Computed values

| compound | symmetry | method | E_f [eV per atom] |
|---|---|---|---|
| AlPd2Sr2 | Immm | r²SCAN | -0.68 |
| BaGaMgNaS2Se2 | P-4 | r²SCAN | -1.53 |
| WSeS | P-3m1 | r²SCAN+rVV10 | -0.75 |
| O6Te2Zr | Pa-3 | r²SCAN+rVV10 | -1.96 |
| spinel CdAl2S4 | Fd-3m | r²SCAN | -1.14 |
| Al2S2Se | R3m | HSE06+D3 | -1.13 |
| CsPZn | Cmce | r²SCAN+rVV10 | -0.56 |
| Be3AlPSe3 | Pmn21 | HSE06 | -0.87 |
| Cs3Ga2Sb3 | P-62m | r²SCAN+rVV10 | -0.50 |
| Sr3WO6 | P1 | r²SCAN+U | -2.99 |
| Ga3HfIr2Ru2 | R3m | r²SCAN+rVV10 | -0.66 |
| Ag3CO2Ti2 | R-3m | PBEsol | -1.23 |